First-principles data

Q: What does HSE06 ΔSCF on r2SCAN+rVV10 geometries give for a surface Ga atom (bonded to 3 N, and to N of the adsorbate; 0.1 Å below the adsorbate-free surface's top heavy atom; one of 2 alike) beside reacted SiH(NMe2)3 (split into C4H13N2Si (on Ga and N) and C2H6N (on Ga)) on bare GaN (10-10) substrate (adsorbed at an areal density of 1.01/nm²) (remark: its lab check passed, but had no case like this; other products may be lower)?
A: The core-level Ga 2p3/2 binding-energy shift (relative to the substrate's own line) is 0.19 eV.